[HSE06 on r2SCAN geometries] InGaZnO₄ (amorphous, low density, 4.75 g/cm³), H atom (of a hydroxyl; nearest O at 0.977 and 1.93 Å; its O has Zn at 2.00 Å (which has 4 O), Ga at 2.17 Å (5 O), In at 2.17 Å (5 O)) at interstitial H (charge -1; as a hydroxyl; nearest metals Zn at 2.3 Å, In at 2.6 Å, In at 2.7 Å, In at 2.8 Å and Ga at 2.9 Å) (remark: such values missed their lab check, which had only other elements; a learned potential made the glass; metals trap two of the electrons, and in HSE06 such forms are almost never as stable as charge +1; includes a lasting rearrangement of the glass): quadrupole coupling C_Q of ²H = 0.256 MHz, field-gradient asymmetry η = 0.04